First-principles data

Formula, System, Theory, Remark, Result
near-interfacial O_i defect in an a-HfO2/a-InGaZn4O7 stack, "z = 0.1 Å into a-HfO2 (z = 0 at interface 2), nearest bonded atoms 1 O at q = +2, 2 Hf and 1 In at q = -2", DFT-HSE06, one site in one model; this method missed its lab check, "17O isotropic hyperfine interaction at the main spin-bearing atom, charge state +2 -42.8 MHz"
substitutional Zn on an Hf site near the amorphous HfO2/amorphous InGaZnO4 interface, "interface 2, depth 2.6 Å into a-HfO2, 6 oxygen neighbors", DFT-HSE06, one site in one model; this method missed its lab check, "17O isotropic hyperfine interaction at the main spin-bearing atom, charge state -1 -44.2 MHz"